Simulation summary

ZrTi2SnSe8 [C2/m], neutral Sn-on-Ti antisite, 36-atom cell, from the pure elements / PET-MAD-S 1.6 (machine-learned potential) (remark: doubtful: it includes the strain energy of another functional's geometry) / E_form: 2.80 eV
(100) tetragonal Co-Pd compound Co6Pd surface [I4/mmm], 3.8 Å film / vdW-DF / mean density of states in a window of roughly ±0.2 eV centred on E_F: 1.360 states/eV per atom / spin polarization near E_F: -79.15 % / largest on-site spin moment: 1.956 μ_B
tetragonal Zn3GaO4 (zinc gallium oxide) [I-42m], Pb_{Ga}, 1 in 4 / r2SCAN / lattice parameter a: 4.643 Å / cell length c: 9.266 Å / average bond length at the dopant site (4 nearest neighbors): 2.360 Å / change in average atomic volume: 2.947 %
hexagonal Ti2W3N5 (titanium tungsten nitride) [P-6m2], neutral v_{N} (site 3 of 3), 40-atom cell, from the pure elements / SCAN+rVV10 (remark: doubtful: it includes the strain energy of another functional's geometry) / E_form: 1.26 eV
trigonal NaAg2TlSe2 (sodium silver thallium selenide) [P-3m1], (11-20)-oriented surface, 8.9 Å film / HISS+SOC / calculated minimum direct band gap: 1.679 eV
monoclinic LuO2 (lutetium oxide) [C2/m] / r2SCAN+D4 / V/N: 12.0 Å³ per atom
(10-10) rhombohedral Au-Sn compound Au5Sn surface [R32], 8.8 Å film / optPBE-vdW / mean density of states in a window of roughly ±0.2 eV centred on E_F: 0.289 states/eV per atom
orthorhombic Ni-Zn-Ga compound Ni4Zn3Ga [Pmma] / PBEsol / mean density of states in a window of roughly ±0.4 eV centred on E_F: 0.415 states/eV per atom
Ti2NiAu [P4mm] / PBEsol / V/N: 14.8 Å³ per atom
Au-Al compound Au2Al, (110) film, about 8 Å thick, with Mg for the outermost Al / PBEsol / calculated energy band gap: 0.00 eV
trigonal CHfNZr [P3m1], P_{C} (site 1 of 3), 8.33% P / r2SCAN / mean density of states in a window of roughly ±0.4 eV centred on E_F: 0.246 states/eV per atom
NpO2 [Fm-3m] / HSE06 / largest on-site spin moment: 3.014 μ_B
rock-salt InAs [Fm-3m], S substituting for As, 1 in 16 / PET-OMAD-S (machine-learned potential) / energy of substitution: -1.09 eV
(110) tetragonal Ru-Ir compound RuIr8 surface [I4/mmm], 11.5 Å film / r2SCAN / mean nearest-neighbor separation: 2.650 Å / slab thickness d between the centres of the outermost atoms: 9.406 Å / min. internuclear distance: 2.621 Å
(010) orthorhombic zinc germanium nitride surface [Pna2_1], 9.6 Å film / vdW-DF-cx / electron affinity χ: 4.19 eV
tetragonal La2Nb2O5S2 [I4/mmm], N_{O} (4-fold site), 20% N / PBEsol+DMFT / maximum long-time d-shell magnetic moment in the paramagnetic phase: 0.265 μ_B / largest instantaneous d-electron local moment: 1.463 μ_B